Crystal  Symmetry  experimental value  Theory  Formation energy per atom [eV atom⁻¹]
Ba₂C₃  No. 64  -  r2SCAN  -0.14
NiFe2O4  P4122  NiFe2O4 (Fd-3m): formation enthalpy = -1084 kJ/mol (298 K)  r2SCAN+U  -1.60
BeB₂N₂  No. 166  -  r2SCAN  -0.62
bismuth  No. 11  -  r2SCAN  0.03